First-principles data

HfCr₃N₄ (hafnium chromium nitride) (space group Pm3̄m) | MACE-MPA-0 (machine-learned potential) (remark: not the ground state) | E_form: -0.75 eV/atom
anatase HfO₂ (space group I4₁/amd) | GW (G₀W₀@PBE) | calculated VBM–CBM gap: 6.38 eV; vs experiment: HfO2 (phase not stated): band gap 5.8 eV (approximate value)
In₂CS (space group P3m1) | PET-OMAD-S (machine-learned potential) (remark: without LO-TO splitting) | top zone-centre optical mode: 522 1/cm
TiMoSi₂ (titanium molybdenum silicide) (space group Pmm2), +1.5% equibiaxial strain in (001) | MACE-MPA-0 (machine-learned potential) (remark: doubtful: it relaxed to a cell whose proportions differ from the given one's by over 8%) | strain energy: 6.088 meV/atom | average in-plane normal stress (+ tensile, − compressive): 4.381 GPa
LuOs₃B₂ (lutetium osmium boride) (space group P6/mmm), -1.6% equibiaxial strain in (101̄0) | GGA-PBE | calculated VBM–CBM gap: 0.00 eV; vs experiment: unstrained LuOs3B2 (CaCu5 type, P6/mmm): band gap 0 eV (a metal, no gap)
Al4Sb3P (space group Amm2), Imm2 order | SevenNet-0 (machine-learned potential) | cell volume per atom: 27.4 Å^3/atom
Sn2GeSi2 (space group Imm2), +2.4% uniaxial strain along [100] | DFT-LDA | cell volume per atom: 25.2 Å^3/atom
Al₂PAs (space group P3m1), -4.5% equibiaxial strain in (112̄0) | PBE+D3(BJ)-ATM | calculated VBM–CBM gap: 0.71 eV